First-principles data

DFT (LDA) predicts that orthorhombic strontium gallate (SrGa2O4) (Pnma) has a calculated minimum direct energy gap of 2.873 eV. B3LYP predicts that rhombohedral B2CaGeO6 (R-3) has a calculated minimum direct energy gap of 6.934 eV, a G_VRH of 73.05 GPa, a Hill-averaged Young's modulus of 185.4 GPa, a single-crystal elastic constant C11 of 326.4 GPa, a single-crystal elastic constant C12 of 92.51 GPa and a single-crystal elastic constant C13 of 70.52 GPa. AM05 predicts that HgTe (P3221) (-2% biaxial strain in the (11-20) plane) (remark: doubtful: the gap is so narrow that the bands may be crossed or inverted) has a calculated minimum direct energy gap of 0.581 eV. Experimentally, unstrained HgTe (zincblende, F-43m) has a band gap of 0.0 eV (298 K, zero-gap, direct). TASK gives YO2 (Immm) a calculated minimum direct energy gap of 5.069 eV. GW (G0W0@PBE) gives monoclinic Ga2Na2O2SSe (Pm) a calculated minimum direct energy gap of 4.079 eV. GW (G0W0@HSE06) gives monoclinic AlGa2P2Sb (Cm) a calculated minimum direct energy gap of 1.733 eV. DFT-HSE06 predicts that tetragonal Mg3O4Zn (P4/nmm) (ε_biax = -2.25% in the (001) plane, all other strains zero) has a calculated minimum direct energy gap of 5.703 eV. B3LYP predicts that trigonal Al3As2Sb (P3m1) (pressurized to 4 GPa) has a calculated minimum direct energy gap of 1.742 eV. DFT-HSE06 predicts that monoclinic Ga2N6Sc3Y (P2/m) (with the lattice vectors of YSc3In2N6) has a calculated minimum direct energy gap of 1.475 eV. vdW-DF3-opt1 gives Mg2NH (R-3m) a calculated minimum direct energy gap of 1.826 eV. DFT-HSE06 predicts that trigonal AgTe2Y (P3m1) has a calculated minimum direct energy gap of 2.308 eV. DFT-HSE06 predicts that tetragonal Al3P2Sb (P-4m2) has a calculated minimum direct energy gap of 1.273 eV. DFT-HSE06 predicts that monoclinic Mg2Pb2Se3Te (Cm) has a calculated minimum direct energy gap of 1.972 eV. TPSSh predicts that trigonal Ge6SSe4Te (P3m1) (remark: doubtful) has a calculated minimum direct energy gap of 0.613 eV. BEEF-vdW predicts that triclinic Hg4Pb2S3Se3 (P1) ((001) biaxial strain, ε = +2%) (remark: doubtful: it relaxed to a cell whose proportions differ from the given one's by over 8%) has a calculated minimum direct energy gap of 1.319 eV. TASK gives monoclinic AlSiTe3 (C2/m) ((001) biaxial strain, ε = +0.5%) a calculated minimum direct energy gap of 2.227 eV. HISS gives orthorhombic Cu2GeSSe2 (Cmc21) a calculated minimum direct energy gap of 1.711 eV. M06-SX predicts that monoclinic BrSe2 (C2/m) has a calculated minimum direct energy gap of 2.139 eV. DFT-HSE06 predicts that triclinic Br2Cs2I4InSc (P-1) has a calculated minimum direct energy gap of 2.922 eV. DFT-HSE06 gives tetragonal AlGaN2 (P4/mmm) (-1.5% strain applied along the [100] axis) a calculated minimum direct energy gap of 3.769 eV. RS-DDH+SOC gives orthorhombic Al2BiLaO6 (Imm2) (-3% strain applied along the [100] axis) a calculated minimum direct energy gap of 4.710 eV. DSH gives tetragonal zinc tungstate (ZnWO4) (I41/a) a calculated minimum direct energy gap of 5.090 eV. PBEsol+D3 predicts that MgGa2SiN4 (Pmm2) has a calculated minimum direct energy gap of 1.636 eV. DFT-HSE06 gives cubic silver tetracyanoborate (AgBC4N4) (P-43m) (-3% strain applied along the [001] axis) a calculated minimum direct energy gap of 6.013 eV. r2SCAN+D3(BJ) predicts that monoclinic Cs2MoO2S2 (C2/c) ((001) biaxial strain, ε = -1.2%) has a calculated minimum direct energy gap of 2.657 eV. HSE06+D3 gives monoclinic indium monoselenide (InSe) (C2/m) (-1.5% strain applied along the [001] axis) a calculated minimum direct energy gap of 2.017 eV, a strain energy Es of 0.171 meV atom⁻¹ and an axial stress under uniaxial loading (tensile positive) of -0.097 GPa. As measured, unstrained InSe (hexagonal layered) has a smallest direct gap of 1.4 eV. PBE0 predicts that cubic FeSbV (F-43m) has a calculated minimum direct energy gap of 2.835 eV. DFT-HSE06 gives rhombohedral HgMg6Se3Te4 (R3m) a calculated minimum direct energy gap of 1.584 eV and a hole effective mass mh* harmonically averaged over directions of 0.306 m_0. ωB97X gives tetragonal BaInLiSb2 (I-4m2) (remark: doubtful: the run may have ended in a false, metastable or unconverged electronic or spin state) a calculated minimum direct energy gap of 3.720 eV. DFT-HSE06 predicts that rhombohedral GeSi2Sn2 (R-3m) (ε_biax = +1.6% in the (0001) plane, all other strains zero) (remark: doubtful) has a calculated minimum direct energy gap of 0.416 eV. WC predicts that cubic AsRhS (P213) has a calculated minimum direct energy gap of 1.522 eV. PBEsol+D3 predicts that tetragonal BGaP2 (P-4m2) (-0.5% strain applied along the [001] axis) has a calculated minimum direct energy gap of 0.686 eV.